Calculated properties

crystal  symmetry  case  theory  remark  result
Fd-3m Si_(1−x)Bi_x with x = 1.56% (7.7×10²⁰ substitutional Bi atoms per cm³)  -  neutral dopants on a regular lattice, r2SCAN cell of the dopant-free crystal, SOC off  DFT-r2SCAN  not checked against measurements  Fermi level position above the CBM 0.221 eV
Mo(C6H6)2 on the Si(100)-(2×1):H surface, one H on every dimer atom  -  intact molecule, surface coverage 0.85 nm^-2  r2SCAN+rVV10  not checked against measurements; the gap nearly closes, so it's sensitive to the cell and method  adsorption energy E_ads (negative = exothermic) -0.59 eV
bilayer of MoSSe (Se-Mo-S from the bottom) on MoSe2 midway between AbA BcB and AbA CaC stacking  -  sites labeled bottom to top, uppercase for anions and lowercase for cations, strained to the same lattice parameter  r2SCAN+rVV10  not checked against measurements  relative energy with respect to AbA BcB stacking 13.82 meV per unit cell; interlayer distance between facing atomic planes 3.389 Å; dipole potential step (upper vacuum relative to lower vacuum) -728.8 mV
amorphous SiO2 with 4.1 OH/nm²  -  reaction O-H* + Hf(OiPr)4 → O-Hf(OiPr)3* + iPrOH (Hf(OiPr)4 = tetraisopropoxohafnium) at a full inhibitor layer of (dimethylamino)trimethylsilane (bound by SiMe3(NMe2) + H* → SiC3H9* + C2H7N; 2.8 per nm²), less one molecule per cell,, A = 1.45 nm² per cell  optB88-vdW//r2SCAN+rVV10  not checked against measurements; one patch of a glass that a learned potential made; the slab has a lower form  E(adsorbed products) − E(separated reactants) -1.78 eV; energy of the separated products relative to the separated reactants -0.68 eV
amorphous HfO2/amorphous InGaZn4O7 heterostructure  -  Zn atom (bonded to 5 O at 1.97 to 2.30 Å; 6.1 Å into the amorphous InGaZn4O7 from the interface) in a stack  DFT-HSE06  one small model of the interface  ground-state intrinsic atomic orbital (IAO) charge on the zinc atom 1.50 e
cubic BAs  -  La at the B position, charge state 0, optimized geometry with off-center La, 1E20 defects/cc  r2SCAN + T-matrix and Boltzmann transport  this method missed its lab check; rough, as an atom is too loosely held to be harmonic; its structure depends on the supercell's size  lattice thermal conductivity at 300 K with a boundary scattering length of 20 nm 15.1 W/m-K; lattice thermal conductivity at 300 K with a boundary scattering length of 100 nm 30.9 W/m-K; lattice thermal conductivity at 300 K with a boundary scattering length of 1000 nm 45.9 W/m-K
a shorted capacitor of polar (Pca21) Hf0.5Zr0.5O2 (001) between Ti-ended TiN(111) electrodes  -  8 cation planes thick, ordered alloy, rock-salt TiN strained to fit the film, abrupt single-domain model, polarization counted from cubic fluorite, with Ti in place of all the outermost cations at its top interface, polarized toward the top interface  r2SCAN+rVV10  not checked against measurements; the film became distorted at an interface  out-of-plane polarisation at the film centre normalised to the bulk value 95 %
gas-phase dissociation GeMeI3⁺ (rearranged) → GeI3⁺ + CH3  -  -  ωB97M-V//ωB97X-D3(BJ)  not checked against measurements  fragmentation energy at 0 K 1.67 eV
a-In–Ga–Zn–O with cation ratio In:Ga:Zn = 4:2:3  -  O atom (bonded to 3 In and 1 Zn; 2.97 Å from the defect) at interstitial H (charge -1; as a hydroxyl; nearest metals Zn at 2.3 Å, Zn at 2.5 Å, Zn at 2.7 Å, In at 2.7 Å and In at 2.8 Å)  DFT-r2SCAN  such values missed their lab check; a learned potential made the glass; it may ionize in a larger cell; metals trap two of the electrons, and in HSE06 such forms are almost never as stable as charge +1  ¹⁷O quadrupolar coupling constant C_Q 1.52 MHz; electric field gradient asymmetry parameter 0.23
tetragonal (P42/nmc) Hf0.5Zr0.5O2 with Gd on 6.25% of the cation sites and compensating vacancies on 1.56% of the O sites  -  clamped to the polar phase's (001) plane at +1% biaxial strain, in its own lowest orientation, one quasi-random Hf15Zr15Gd2O63 cell  DFT-PBEsol  not checked against measurements; the tetragonal cell is distorted, and is tetragonal only on average  mean electronic dielectric constant 5.20
hydroxylated (111) surface of bixbyite In2O3 with a bridging OH density of 3.4 nm⁻²  -  gain peak (mostly the symmetric C-H stretch of CH3 bonded to Si; the higher in wavenumber of 2 such) in the infrared difference spectrum (after less before, reacting groups only, field normal to the surface, 20 cm-1 line width) of the step O-H* + SiMe3(NMe2) → O-SiMe3* + HNMe2, in-plane cell area of 1.8 nm²  r2SCAN+rVV10  not checked against measurements; noisy force constants; the product may have lower forms  infrared intensity per cell of a single line as high as the gain peak 1.5 km/mol
amorphous InGaZnO4 quenched at 3 K/ps  -  O atom (bonded to 1 In, 2 Ga and 1 Zn; 2.66 Å from the defect) at an O vacancy (charge 0; the missing O was bonded to 1 In, 1 Ga and 1 Zn; nearest metals In at 1.7 Å, Zn at 2.0 Å, Ga at 2.1 Å, Zn at 2.8 Å and Ga at 3.1 Å)  DFT-r2SCAN  such values missed their lab check; a learned potential made the glass; it may ionize in a larger cell  ¹⁷O quadrupolar coupling constant C_Q -4.43 MHz; electric field gradient asymmetry parameter 0.11
diamond-cubic Ge  Fd-3m, #227  vacancy neighboring the vacancy, at the measured lattice, charge -2, spin 1, about C2h symmetry, nucleus: Ge with 3 Ge at 2.48 to 2.52 Å, with the most spin, mean of 4 alike  DD-PBE0 on HSE06 geometries  the ground state is unsure; probably depends on the cell's size; the isotropic part lacks core polarization  ⁷³Ge isotropic HF parameter a -46.8 MHz; anisotropic ⁷³Ge hyperfine coupling constant b (A∥ = a + 2b) -2.40 MHz
bare anatase TiO2(101)  -  ordered monolayer of the thiol C11H24S (R-SH → RS* + H*, R = undecyl, H* on a surface anion), 3.45 molecules per nm², 2 per cell  optB88-vdW on rev-vdW-DF2 geometries  this kind of calculation missed its lab check; such changes were mostly too negative; protons moved, so the layer isn't quite the equation's product  Φ_coated − Φ_uncoated (step in E_vac at zero band bending) -1.10 eV
surface reaction SiCl2CH3_ads → CH3_ads + SiCl2_ads on tetragonal MoSi2(112), Si termination  -  -  optB88-vdW//rev-vdW-DF2  not checked against measurements  energy of reaction with all species adsorbed separately -0.06 eV
the reaction BH2OC(CH3)(CHC(CH3)(O))* → BHOC(CH3)(CHC(CH3)(O))* + H* on Mo(321)  -  -  harmonic transition-state theory on r2SCAN+rVV10//rev-vdW-DF2  the same calculation in rev-vdW-DF2 missed its lab check on barriers  log10 of the forward rate constant in s⁻¹ at 200 °C 11.4; log10 of the forward rate constant in s⁻¹ at 300 °C 11.7; log10 of the forward rate constant in s⁻¹ at 400 °C 12.0; log10 of the reverse rate coefficient in s⁻¹ per surface site at 300 °C, for unit coverages of the reacting species 5.2; log10 of the reactive sticking coefficient at 300 °C 0.0
a-In–Ga–Zn–O with cation ratio In:Ga:Zn = 5:1:6  -  O atom (neighbours Zn at 1.94 Å (which has 4 O), Zn at 2.01 Å (5 O), Zn at 2.04 Å (4 O), In at 2.05 Å (4 O)), defect-free quenched configuration #4, spectral broadening 1 eV, measured ZnO peak used as the energy calibration standard  r2SCAN with half a core hole  such values missed their lab check; a learned potential made the glass  O K-edge XANES onset energy at σ = 0.25 Mb 531.50 eV; centroid energy of the O K-edge absorption spectrum between 528 and 548 eV 538.88 eV; O K-edge NEXAFS peak position (1st of 2) 535.9 eV; O K-edge absorption peak energy (2nd of 2 peaks) 546.6 eV
sinoite (Si2N2O)  -  Zn at the Si position, net charge -2 e  DFT-r2SCAN  such values missed their lab check; the frozen core may make Si's shifts 10 to 20% too large  initial-state contribution to the Si 2p XPS binding-energy shift from the pristine crystal, averaged over 4 atoms 3.0 Å from the defect centre -1.77 eV; initial-state Si 2p core-level binding-energy shift relative to the perfect crystal (single atom 3.1 Å from the defect center, lower value of the 2 inequivalent sites at that distance) -1.94 eV; mean Si 2p BE shift vs. defect-free bulk in the initial-state approximation (2 atoms 3.1 Å from the defect centre, higher-valued of 2 groups at this distance) -1.73 eV
SiF2 on the Si-terminated (111) surface of C54-phase TiSi2  -  -  optB88-vdW//rev-vdW-DF2  the same calculation in rev-vdW-DF2 missed its lab check on binding energies  adsorption Gibbs free energy ΔG_ads(T, p) at T = 200 °C and p = 10 Pa, harmonic approximation -0.35 eV; adsorption Gibbs free energy ΔG_ads(T, p) at T = 300 °C and p = 10 Pa, harmonic approximation -0.10 eV; adsorption Gibbs free energy ΔG_ads(T, p) at T = 400 °C and p = 10 Pa, harmonic approximation 0.14 eV
Al/Ni-terminated NiAl(110) with adsorbed Al(CH2CHCH2)(C2H5)2  -  -  rev-vdW-DF2  -  shortest Al-Ni distance (adsorbate Al, surface Ni) 2.42 Å; shortest adsorbate-surface Al-Al bond length 2.79 Å; shortest C-Ni distance (adsorbate C, surface Ni) 2.09 Å; shortest C-Al distance (adsorbate C, surface Al) 2.17 Å; maximum Al-C bond length within the adsorbate 2.42 Å; longest C-C bond length in the adsorbate 1.54 Å
an extra Cl atom in amorphous TaN  -  mean over cells, without zero-point energy  DFT-r2SCAN  not checked against measurements; an unconverged hop may be higher; a most stable site has a host atom moved to another place, and a lower one may have been missed; the glass itself settled at a site, which makes this unsure; the glass itself settled at a saddle, which makes this unsure; leaves out a cell with no converged saddle; for H in metallic glasses such barriers are mostly above the measured ones; a learned potential made the glass  energy barrier to diffusion E_diff 4.66 eV
Al(CH3CH(CH3)O)(N(CH3)2)2 adsorbed on Al-terminated Al3Ti(110)  -  -  detailed balance with unit sticking on optB88-vdW//rev-vdW-DF2  the same calculation in rev-vdW-DF2 missed its lab check on binding energies  base-10 logarithm of the desorption rate constant in s⁻¹ at 200 °C -10.2; base-10 logarithm of the desorption rate constant in s⁻¹ at 300 °C -4.7; base-10 logarithm of the desorption rate constant in s⁻¹ at 400 °C -0.8
amorphous In-Ga oxide (In:Ga = 1:1)  -  O atom (bonded to 2 In and 1 Ga; 3.35 Å from the defect) at interstitial H (charge -1; as a hydroxyl; nearest metals Ga at 2.4 Å, Ga at 2.4 Å, Ga at 2.6 Å, In at 2.9 Å and In at 3.1 Å)  LAK on r2SCAN geometries  such values missed their lab check; a learned potential made the glass; it may ionize in a larger cell; metals trap two of the electrons, and in HSE06 such forms are almost never as stable as charge +1; includes a lasting rearrangement of the glass  ¹⁷O quadrupolar coupling constant C_Q 4.92 MHz
amorphous In-Ga oxide (In:Ga = 3:1)  -  O atom (bonded to 3 In; 2.41 Å from the defect) at interstitial H (charge -1; as a hydroxyl; nearest metals In at 2.7 Å, In at 2.7 Å, In at 2.7 Å, In at 2.8 Å and In at 2.9 Å)  DFT-r2SCAN  not checked against measurements; a learned potential made the glass; it may ionize in a larger cell; metals trap two of the electrons, and in HSE06 such forms are almost never as stable as charge +1; without the cell's charged background, about 0.2 eV higher per unit of positive charge; with the core hole its sign may differ  O 1s XPS binding energy shift (initial-state approximation) referenced to the mean of all O sites in the defect-free film -0.78 eV; O 1s BE shift (initial state only, same atom, defective minus pristine) -0.21 eV